Computed values

clean (0001)-oriented α-Al₂O₃ surface, surface Al atom (bonded to 3 O, and to F of the adsorbate; 0.3 Å above the adsorbate-free surface's top heavy atom) beside intact adsorbed MoF6, adsorbate coverage of 0.73 per nm²
functional: HSE06 ΔSCF on r²SCAN+rVV10 geometries
remark: its lab check passed, but had no case like this; partly dissociated, with a bond stretched by over 18%; at best metastable, as a reacted form is lower; a bond of the surface opens
binding energy offset of the aluminum 2p3/2 photoemission peak from the substrate's own peak: 0.05 eV

clean NiAl(110), surface Al atom (bonded to 6 Ni and 4 Al, and to C of the adsorbate; level with the adsorbate-free surface's top heavy atom; one of 2 alike) beside reacted CF2 (split into CF (on Al and Ni) and F (on Al)), adsorbate coverage of 1.08 per nm²
functional: PBEsol ΔSCF on r²SCAN+rVV10 geometries
remark: its lab check passed, but had no case like this; other products may be lower
binding energy offset of the aluminum 2p3/2 photoemission peak from the substrate's own peak: 0.08 eV